Computed values

When pyrite-type CdSe$_{2}$ is calculated with Boltzmann equation in r²SCAN+rVV10, the share of the lattice thermal conductivity that is tunnelling between modes at 300 K by the Boltzmann equation in r2SCAN is 13.01 %, the ratio of the best direction's lattice thermal conductivity to the worst's at 300 K by the Boltzmann equation in r2SCAN is 1.00, the lattice thermal conductivity in its worst direction at 300 K by the Boltzmann equation in r2SCAN is 1.71 W/(m K), the mean width of the phonons, as a share of their frequency, at 300 K by the Boltzmann equation in r2SCAN is 4.30 % and the mean lattice thermal conductivity in r2SCAN with dispersion forces at 300 K is 1.71 W/(m K). When SnIn$_{2}$Te [I-42d] is calculated with Boltzmann equation in r²SCAN, the share of the lattice thermal conductivity that is tunnelling between modes at 300 K by the Boltzmann equation in r2SCAN is 2.16 % and the mean width of the phonons, as a share of their frequency, at 300 K by the Boltzmann equation in r2SCAN is 1.88 %. When ZnMgTeS [R3m] is calculated with Boltzmann equation in r²SCAN+rVV10, the share of the lattice thermal conductivity that is tunnelling between modes at 300 K by the Boltzmann equation in r2SCAN is 0.59 %, the ratio of the best direction's lattice thermal conductivity to the worst's at 300 K by the Boltzmann equation in r2SCAN is 1.52, the lattice thermal conductivity in its worst direction at 300 K by the Boltzmann equation in r2SCAN is 11.49 W/(m K), the mean width of the phonons, as a share of their frequency, at 300 K by the Boltzmann equation in r2SCAN is 0.85 %, the mean lattice thermal conductivity at 300 K by the Boltzmann equation in r2SCAN is 15.48 W/(m K) and the mean lattice thermal conductivity in r2SCAN with dispersion forces at 300 K in grains of 20 nm is 3.97 W/(m K). When CrBeLa$_{3}$S$_{7}$ [P6$_{3}$] is calculated with Boltzmann equation in r²SCAN, the share of the lattice thermal conductivity that is tunnelling between modes at 300 K by the Boltzmann equation in r2SCAN is 9.39 % and the mean width of the phonons, as a share of their frequency, in r2SCAN at 300 K is 1.6 %. When wolframite TaInO$_{4}$ is calculated with Boltzmann equation in r²SCAN, the share of the lattice thermal conductivity that is tunnelling between modes at 300 K by the Boltzmann equation in r2SCAN is 2.60 %, the ratio of the best direction's lattice thermal conductivity to the worst's at 300 K by the Boltzmann equation in r2SCAN is 1.68, the lattice thermal conductivity in its worst direction at 300 K by the Boltzmann equation in r2SCAN is 9.54 W/(m K), the mean width of the phonons, as a share of their frequency, at 300 K by the Boltzmann equation in r2SCAN is 1.42 % and the mean lattice thermal conductivity in r2SCAN at 300 K is 12.76 W/(m K). We ran Boltzmann equation in r²SCAN+rVV10 on CdInSbTe [R3m] and found that its share of the lattice thermal conductivity that is tunnelling between modes at 300 K by the Boltzmann equation in r2SCAN is 1.05 %, its ratio of the best direction's lattice thermal conductivity to the worst's at 300 K by the Boltzmann equation in r2SCAN is 1.05, its lattice thermal conductivity in its worst direction at 300 K by the Boltzmann equation in r2SCAN is 5.27 W/(m K), its mean width of the phonons, as a share of their frequency, at 300 K by the Boltzmann equation in r2SCAN is 1.89 % and its mean lattice thermal conductivity in r2SCAN with dispersion forces at 300 K is 5.5 W/(m K). We ran Boltzmann equation in r²SCAN+rVV10 on SrCaMgP2 [Cmc21] and found that its share of the lattice thermal conductivity that is tunnelling between modes at 300 K by the Boltzmann equation in r2SCAN is 4.46 %, its ratio of the best direction's lattice thermal conductivity to the worst's at 300 K by the Boltzmann equation in r2SCAN is 1.71, its lattice thermal conductivity in its worst direction at 300 K by the Boltzmann equation in r2SCAN is 2.59 W/(m K), its mean width of the phonons, as a share of their frequency, at 300 K by the Boltzmann equation in r2SCAN is 1.60 % and its mean lattice thermal conductivity in r2SCAN with dispersion forces at 300 K is 3.45 W/(m K). We ran Boltzmann equation in r²SCAN on ZnCu$_{2}$GeTeS$_{3}$ [Cm] and found that its share of the lattice thermal conductivity that is tunnelling between modes at 300 K by the Boltzmann equation in r2SCAN is 1.76 %, its ratio of the best direction's lattice thermal conductivity to the worst's at 300 K by the Boltzmann equation in r2SCAN is 1.25, its lattice thermal conductivity in its worst direction at 300 K by the Boltzmann equation in r2SCAN is 5.88 W/(m K), its mean width of the phonons, as a share of their frequency, at 300 K by the Boltzmann equation in r2SCAN is 2.76 % and its mean lattice thermal conductivity in r2SCAN at 300 K is 6.52 W/(m K). We ran Boltzmann equation in r²SCAN on La4In4O11 [P1] and found that its share of the lattice thermal conductivity that is tunnelling between modes at 300 K by the Boltzmann equation in r2SCAN is 31.36 %, its ratio of the best direction's lattice thermal conductivity to the worst's at 300 K by the Boltzmann equation in r2SCAN is 1.13, its lattice thermal conductivity in its worst direction at 300 K by the Boltzmann equation in r2SCAN is 1.83 W/(m K), its mean width of the phonons, as a share of their frequency, at 300 K by the Boltzmann equation in r2SCAN is 5.17 % and its mean lattice thermal conductivity at 300 K by the Boltzmann equation in r2SCAN is 1.94 W/(m K). As measured, MgSiN2 (Pna21) has a thermal conductivity of 23 W/(m K) (ceramic, 300 K). We ran Boltzmann equation in r²SCAN on β-NaFeO2-type MgSiN$_{2}$ and found that its share of the lattice thermal conductivity that is tunnelling between modes at 300 K by the Boltzmann equation in r2SCAN is 1.00 %, its ratio of the best direction's lattice thermal conductivity to the worst's at 300 K by the Boltzmann equation in r2SCAN is 1.13, its lattice thermal conductivity in r2SCAN at 300 K in the worst direction is 53.6 W/(m K), its mean width of the phonons, as a share of their frequency, at 300 K by the Boltzmann equation in r2SCAN is 0.40 % and its mean lattice thermal conductivity at 300 K by the Boltzmann equation in r2SCAN is 58.30 W/(m K). We ran Boltzmann equation in r²SCAN+rVV10 on InMg$_{2}$AgTe$_{4}$ [I-42m] and found that its share of the lattice thermal conductivity that is tunnelling between modes at 300 K by the Boltzmann equation in r2SCAN is 2.87 %, its ratio of the best direction's lattice thermal conductivity to the worst's at 300 K by the Boltzmann equation in r2SCAN is 1.07, its lattice thermal conductivity in its worst direction at 300 K by the Boltzmann equation in r2SCAN is 2.37 W/(m K), its mean width of the phonons, as a share of their frequency, at 300 K by the Boltzmann equation in r2SCAN is 1.68 % and its mean lattice thermal conductivity at 300 K by the Boltzmann equation in r2SCAN is 2.47 W/(m K). We ran Boltzmann equation in r²SCAN+rVV10 on Al$_{2}$SbAs [I-42d] and found that its share of the lattice thermal conductivity that is tunnelling between modes at 300 K by the Boltzmann equation in r2SCAN is 0.54 %, its ratio of the best direction's lattice thermal conductivity to the worst's at 300 K by the Boltzmann equation in r2SCAN is 1.08, its lattice thermal conductivity in its worst direction at 300 K by the Boltzmann equation in r2SCAN is 39.61 W/(m K), its mean width of the phonons, as a share of their frequency, at 300 K by the Boltzmann equation in r2SCAN is 0.24 % and its mean lattice thermal conductivity at 300 K by the Boltzmann equation in r2SCAN is 41.73 W/(m K). When Zn$_{2}$Si$_{2}$SbAs$_{3}$ [C2] is calculated with Boltzmann equation in r²SCAN, the share of the lattice thermal conductivity that is tunnelling between modes at 300 K by the Boltzmann equation in r2SCAN is 0.42 %, the ratio of the best direction's lattice thermal conductivity to the worst's at 300 K by the Boltzmann equation in r2SCAN is 1.11, the lattice thermal conductivity in its worst direction at 300 K by the Boltzmann equation in r2SCAN is 15.77 W/(m K), the mean width of the phonons, as a share of their frequency, at 300 K by the Boltzmann equation in r2SCAN is 0.53 % and the mean lattice thermal conductivity at 300 K by the Boltzmann equation in r2SCAN is 16.52 W/(m K). We ran Boltzmann equation in r²SCAN on BaP8 [P-1] and found that its share of the lattice thermal conductivity that is tunnelling between modes at 300 K by the Boltzmann equation in r2SCAN is 3.64 %, its ratio of the best direction's lattice thermal conductivity to the worst's at 300 K by the Boltzmann equation in r2SCAN is 1.77, its lattice thermal conductivity in its worst direction at 300 K by the Boltzmann equation in r2SCAN is 2.58 W/(m K), its mean width of the phonons, as a share of their frequency, at 300 K by the Boltzmann equation in r2SCAN is 0.92 % and its mean lattice thermal conductivity at 300 K by the Boltzmann equation in r2SCAN is 3.42 W/(m K). Experiment gives LiInS2 (Pna21) a thermal conductivity of 0.076 W/(cm K). We ran Boltzmann equation in r²SCAN+rVV10 on LiInS2 [Pna21] and found that its share of the lattice thermal conductivity that is tunnelling between modes at 300 K by the Boltzmann equation in r2SCAN is 2.00 %, its ratio of the best direction's lattice thermal conductivity to the worst's at 300 K by the Boltzmann equation in r2SCAN is 1.23, its lattice thermal conductivity in its worst direction at 300 K by the Boltzmann equation in r2SCAN is 5.92 W/(m K), its mean width of the phonons, as a share of their frequency, at 300 K by the Boltzmann equation in r2SCAN is 1.20 % and its mean lattice thermal conductivity at 300 K by the Boltzmann equation in r2SCAN is 6.44 W/(m K). We ran Boltzmann equation in r²SCAN on AlCuGeSe$_{4}$ [I-4] and found that its share of the lattice thermal conductivity that is tunnelling between modes at 300 K by the Boltzmann equation in r2SCAN is 0.99 %, its ratio of the best direction's lattice thermal conductivity to the worst's at 300 K by the Boltzmann equation in r2SCAN is 1.12, its lattice thermal conductivity in its worst direction at 300 K by the Boltzmann equation in r2SCAN is 6.70 W/(m K), its mean width of the phonons, as a share of their frequency, at 300 K by the Boltzmann equation in r2SCAN is 1.39 % and its mean lattice thermal conductivity at 300 K by the Boltzmann equation in r2SCAN is 6.96 W/(m K). We ran Boltzmann equation in r²SCAN on double perovskite TaAlCa$_{2}$O$_{6}$ and found that its share of the lattice thermal conductivity that is tunnelling between modes at 300 K by the Boltzmann equation in r2SCAN is 9.40 %, its ratio of the best direction's lattice thermal conductivity to the worst's at 300 K by the Boltzmann equation in r2SCAN is 1.11, its lattice thermal conductivity in its worst direction at 300 K by the Boltzmann equation in r2SCAN is 6.18 W/(m K), its mean width of the phonons, as a share of their frequency, at 300 K by the Boltzmann equation in r2SCAN is 1.82 % and its mean lattice thermal conductivity in r2SCAN at 300 K is 6.47 W/(m K). We ran Boltzmann equation in r²SCAN on NaScSi2O6 [C2/c] and found that its share of the lattice thermal conductivity that is tunnelling between modes at 300 K by the Boltzmann equation in r2SCAN is 12.28 %, its ratio of the best direction's lattice thermal conductivity to the worst's at 300 K by the Boltzmann equation in r2SCAN is 1.76, its lattice thermal conductivity in r2SCAN at 300 K in the worst direction is 3.75 W/(m K), its mean width of the phonons, as a share of their frequency, at 300 K by the Boltzmann equation in r2SCAN is 2.08 % and its mean lattice thermal conductivity at 300 K by the Boltzmann equation in r2SCAN is 4.73 W/(m K). When GaZn$_{2}$AgS$_{4}$ [I-42m] is calculated with Boltzmann equation in r²SCAN, the share of the lattice thermal conductivity that is tunnelling between modes at 300 K by the Boltzmann equation in r2SCAN is 2.57 %, the ratio of the best direction's lattice thermal conductivity to the worst's at 300 K by the Boltzmann equation in r2SCAN is 1.17, the lattice thermal conductivity in its worst direction at 300 K by the Boltzmann equation in r2SCAN is 4.23 W/(m K), the mean width of the phonons, as a share of their frequency, at 300 K by the Boltzmann equation in r2SCAN is 1.70 % and the mean lattice thermal conductivity at 300 K by the Boltzmann equation in r2SCAN is 4.72 W/(m K). We ran Boltzmann equation in r²SCAN+rVV10 on WLaN$_{3}$ [R3c] and found that its share of the lattice thermal conductivity that is tunnelling between modes at 300 K by the Boltzmann equation in r2SCAN is 6.38 %, its ratio of the best direction's lattice thermal conductivity to the worst's at 300 K by the Boltzmann equation in r2SCAN is 1.08, its lattice thermal conductivity in its worst direction at 300 K by the Boltzmann equation in r2SCAN is 7.17 W/(m K), its mean width of the phonons, as a share of their frequency, at 300 K by the Boltzmann equation in r2SCAN is 1.80 %, its mean lattice thermal conductivity at 300 K by the Boltzmann equation in r2SCAN is 7.55 W/(m K) and its mean lattice thermal conductivity in r2SCAN with dispersion forces at 300 K in grains of 20 nm is 4.28 W/(m K). We ran Boltzmann equation in r²SCAN on Ga$_{2}$Pd [Fm-3m] and found that its share of the lattice thermal conductivity that is tunnelling between modes at 300 K by the Boltzmann equation in r2SCAN is 8.41 % and its mean width of the phonons, as a share of their frequency, at 300 K by the Boltzmann equation in r2SCAN is 5.26 %. When Na$_{4}$GeO$_{4}$ [P-1] is calculated with Boltzmann equation in r²SCAN, the share of the lattice thermal conductivity that is tunnelling between modes at 300 K by the Boltzmann equation in r2SCAN is 16.12 %, the ratio of the best direction's lattice thermal conductivity to the worst's at 300 K by the Boltzmann equation in r2SCAN is 1.19, the lattice thermal conductivity in r2SCAN at 300 K in the worst direction is 3.14 W/(m K), the mean width of the phonons, as a share of their frequency, at 300 K by the Boltzmann equation in r2SCAN is 3.01 % and the mean lattice thermal conductivity at 300 K by the Boltzmann equation in r2SCAN is 3.41 W/(m K). We ran Boltzmann equation in r²SCAN on BiNbO4 [P-1] and found that its share of the lattice thermal conductivity that is tunnelling between modes at 300 K by the Boltzmann equation in r2SCAN is 32.81 %, its ratio of the best direction's lattice thermal conductivity to the worst's at 300 K by the Boltzmann equation in r2SCAN is 1.23, its lattice thermal conductivity in its worst direction at 300 K by the Boltzmann equation in r2SCAN is 1.68 W/(m K), its mean width of the phonons, as a share of their frequency, at 300 K by the Boltzmann equation in r2SCAN is 4.24 % and its mean lattice thermal conductivity in r2SCAN at 300 K is 1.87 W/(m K). We ran Boltzmann equation in r²SCAN+rVV10 on InBi$_{3}$Se$_{6}$ [R3m] and found that its share of the lattice thermal conductivity that is tunnelling between modes at 300 K by the Boltzmann equation in r2SCAN is 17.22 %, its mean width of the phonons, as a share of their frequency, at 300 K by the Boltzmann equation in r2SCAN is 5.36 %, its mean lattice thermal conductivity at 300 K by the Boltzmann equation in r2SCAN is 1.00 W/(m K) and its mean lattice thermal conductivity in r2SCAN with dispersion forces at 300 K in grains of 20 nm is 0.616 W/(m K).